DFT results

Task: estimate the GFN1-xTB (tight binding) result for Al3InPAs3 in Amm2, orthorhombic.
Answer: In4PAs3–Al4PAs3 mixing energy (Amm2 endmembers as reference) -174.0 meV/atom